DFT results

r²SCAN predicts that D03 Ti₃Nb has an RMS Fermi velocity vF,rms of 3.26 10⁵ m/s, a plasma frequency ωp along a of 3.85 eV, a plasma frequency along the b axis of 3.85 eV and an ωp,c of 3.85 eV.

r²SCAN gives Hf₂GeAs₃ [P-4m2] an RMS Fermi velocity vF,rms of 6.06 10⁵ m/s, a plasma frequency ωp along a of 4.68 eV, a plasma frequency along the b axis of 4.68 eV and an ωp,c of 2.16 eV.

r²SCAN predicts that Fe2P-type Pt2Ge [P-62m] has an RMS Fermi velocity vF,rms of 7.51 10⁵ m/s.

r²SCAN gives TaCo2Al5 [I4/mmm] an RMS Fermi velocity vF,rms of 3.61 10⁵ m/s, a plasma frequency ωp along a of 1.74 eV, a plasma frequency along the b axis of 1.74 eV and an ωp,c of 2.00 eV.

r²SCAN predicts that NiRu₃ [P6₃/mmc] has an RMS Fermi velocity vF,rms of 3.59 10⁵ m/s, a plasma frequency ωp along a of 5.22 eV, a plasma frequency along the b axis of 5.22 eV and an ωp,c of 5.39 eV.

r²SCAN predicts that HfTi3 [P63/mmc] has an RMS Fermi velocity vF,rms of 3.30 10⁵ m/s, a plasma frequency ωp along a of 3.60 eV, a plasma frequency along the b axis of 3.60 eV and an ωp,c of 3.60 eV.

r²SCAN predicts that MgRhP [P2₁3] has an RMS Fermi velocity vF,rms of 4.80 10⁵ m/s, a plasma frequency ωp along a of 2.87 eV, a plasma frequency along the b axis of 2.87 eV and an ωp,c of 2.87 eV.

r²SCAN gives tetrapalladium sulfide (Pd₄S) [P-42₁c] an RMS Fermi velocity vF,rms of 2.87 10⁵ m/s, a plasma frequency ωp along a of 2.88 eV, a plasma frequency along the b axis of 2.88 eV and an ωp,c of 2.07 eV.

r²SCAN gives Li₂BaSi [Pmmn] an RMS Fermi velocity vF,rms of 2.63 10⁵ m/s, a plasma frequency ωp along a of 0.97 eV, a plasma frequency along the b axis of 0.63 eV and an ωp,c of 0.73 eV.

r²SCAN gives TiMo₃ [Immm] an RMS Fermi velocity vF,rms of 5.87 10⁵ m/s, a plasma frequency ωp along a of 6.66 eV, a plasma frequency along the b axis of 6.22 eV and an ωp,c of 5.16 eV.

r²SCAN gives LaRu₂Al₁₀ [Cmcm] an RMS Fermi velocity vF,rms of 3.75 10⁵ m/s, a plasma frequency ωp along a of 2.05 eV, a plasma frequency along the b axis of 2.32 eV and an ωp,c of 2.25 eV.

r²SCAN gives SrPdIn2 [Cmcm] an RMS Fermi velocity vF,rms of 6.48 10⁵ m/s, a plasma frequency ωp along a of 4.23 eV, a plasma frequency along the b axis of 3.84 eV and an ωp,c of 4.74 eV.